DFT results

| Formula | System | Functional | Remark | Mean Born effective charge of Ta along a [e] | Mean Born effective charge of Ta along b [e] | Mean Born effective charge of Ta along c [e] | Mean Born effective charge of O along a [e] | Mean Born effective charge of O along b [e] | Mean Born effective charge of O along c [e] |
|---|---|---|---|---|---|---|---|---|---|
| perovskite cell of 8 KTaO$_{3}$ units with 1 of its potassium atoms replaced by sodium | stress-free, space group Pm-3m, pseudocubic axes a ≤ b ≤ c | PBEsol on r2SCAN+rVV10 geometries | not checked against measurements | 8.74 | 8.74 | 8.74 | -3.29 | -3.29 | -3.29 |